Calculated properties

PET-MAD-S 1.6 (machine-learned potential) predicts that In2Al2NP3 (P3m1) has an enthalpy of formation of -0.40 eV per atom. hybrid DFT (HSE06) predicts that GeNi3Si2 (P4mm) has an enthalpy of formation of -0.19 eV per atom. rev-vdW-DF2 predicts that orthorhombic K2PbSb2 (Ibam) has an enthalpy of formation of -0.24 eV per atom. PET-OMat-S (machine-learned potential) predicts that cubic HgS4Zn3 (P-43m) has an enthalpy of formation of -0.63 eV per atom. BEEF-vdW predicts that trigonal ReSSe3Ti (P3m1) has an enthalpy of formation of -0.56 eV per atom. DFT (PBEsol) predicts that monoclinic Ag2CdSe3SiTe (Cm) has an enthalpy of formation of -0.26 eV per atom. DFT (PBEsol) predicts that trigonal Al3As6B2Ga (P3m1) has an enthalpy of formation of -0.10 eV per atom. MS1 gives tetragonal Ga5NiSc (P4/mmm) an enthalpy of formation of -0.50 eV per atom. BLYP predicts that tetragonal Ag2CdGeSe4 (I-4) (remark: doubtful: it includes the strain energy of another functional's geometry) has an enthalpy of formation of -0.32 eV per atom. DFT (PBEsol) gives tetragonal AuNbTiZr (P4mm) an enthalpy of formation of -0.29 eV per atom. PET-OMAD-S (machine-learned potential) gives hexagonal LiMg5 (P-62m) an enthalpy of formation of -0.02 eV per atom. hybrid DFT (HSE06) gives MgLaPtGe2 (I-4m2) an enthalpy of formation of -0.93 eV per atom.